DFT results

## gaseous CF3O⁻, singlet, anion of: trifluoromethoxy radical
ωB97X-D3(BJ) results
E_ZPE: 0.424 eV
ω_min (harmonic): 409 cm-1
harmonic wavenumber of the highest-frequency mode: 1638 cm-1

## gas-phase dissociative electron attachment e⁻ + Hmmp → CH3OCH2C(CH3)OH⁻ + CH3, parent molecule: 1-methoxy-2-methyl-2-propanol
B2GP-PLYP-D3(BJ)//ωB97X-D3(BJ) results
remark: not checked against measurements
reaction threshold energy from thermochemistry at 0 K: 3.51 eV

## a-SiO₂ (4.1 OH/nm²), reaction O-H* + WF6 → O-WF5* + HF, 1.45 nm² cell, gas at 10 Pa
transition-state theory on HSE06-D3(BJ)//r2SCAN+rVV10 results
remark: r2SCAN+rVV10 missed its lab check on sticking probabilities; one patch of a glass that a learned potential made; the slab has a lower form
log10 of the net rate per site in s⁻¹ at 150 °C, ignoring competing reactions: -2.2
log10 of the net rate per site in s⁻¹ at 250 °C, ignoring competing reactions: -2.0
log10 of the net rate per site in s⁻¹ at 350 °C, ignoring competing reactions: -1.9
log10 of the net rate per site in s⁻¹ at 450 °C, ignoring competing reactions: -1.8

## gaseous (tert-butyl)tris(dimethylamido)tin (Sn(tBu)(NMe2)3), Sn atom (bonded to 3 N and C), isolated molecule
HSE06 ΔSCF on r2SCAN+rVV10 geometries results
remark: its calibration, in a metal, may not carry over
vacuum-referenced Sn 3d5/2 core-level binding energy calibrated against one experimental peak: 491.31 eV